compound	space group	system	method	remark	result
SnCdO2	P4/nmm	on the lattice of SnGeO2	rev-vdW-DF2	-	density of electronic states g(E) within roughly 0.2 eV on either side of the Fermi level 0.583 states/eV per atom
In$_{2}$Ga$_{2}$SbBi$_{3}$	Pm	-3.6% equibiaxial strain in (001), other strain components zero	WC	doubtful	density of electronic states g(E) within roughly 0.2 eV on either side of the Fermi level 0.295 states/eV per atom
WMo	Cmme	at 3 GPa	LDA	-	density of electronic states g(E) within roughly 0.2 eV on either side of the Fermi level 0.561 states/eV per atom; average band velocity magnitude at E$_{F}$ 7.434 10⁵ m/s
LiAg7	Fm-3m	-1.6% uniaxial strain along [110]	RPBE	-	density of electronic states g(E) within roughly 0.2 eV on either side of the Fermi level 0.271 states/eV per atom
Hf$_{3}$ZrC$_{2}$N$_{2}$	Pm	+0.5% strain applied along the [001] axis	PBEsol	-	density of electronic states g(E) within roughly 0.2 eV on either side of the Fermi level 0.249 states/eV per atom; strain energy per atom 0.419 meV/atom; longitudinal stress in uniaxial tension (+) or compression (−) 2.276 GPa
CaCu3Zn2	Cmmm	-3% biaxial strain in the (010) plane	PBEsol	-	density of electronic states g(E) within roughly 0.2 eV on either side of the Fermi level 0.444 states/eV per atom
RuCo$_{2}$Si$_{6}$	Immm	-	LDA	-	density of electronic states g(E) within roughly 0.2 eV on either side of the Fermi level 0.450 states/eV per atom
MoNbN$_{2}$	P$\bar{6}$m2	-0.8% strain applied along the [0001] axis	revPBE	-	density of electronic states g(E) within roughly 0.2 eV on either side of the Fermi level 0.460 states/eV per atom; average band velocity magnitude at E$_{F}$ 3.933 10⁵ m/s
BeHg$_{2}$	Amm2	in the BeZn$_{2}$ lattice	LDA	-	density of electronic states g(E) within roughly 0.2 eV on either side of the Fermi level 0.099 states/eV per atom
Ta$_{2}$Nb$_{2}$CN$_{3}$	P4/mmm	external pressure of 2 GPa	revTPSS	-	density of electronic states g(E) within roughly 0.2 eV on either side of the Fermi level 0.463 states/eV per atom
In$_{2}$NTe	R$\bar{3}$m	-	PBEsol	-	density of electronic states g(E) within roughly 0.2 eV on either side of the Fermi level 0.396 states/eV per atom; average band velocity magnitude at E$_{F}$ 6.945 10⁵ m/s
IrRuNiAl3	P3m1	-	vdW-DF-cx	-	density of electronic states g(E) within roughly 0.2 eV on either side of the Fermi level 0.410 states/eV per atom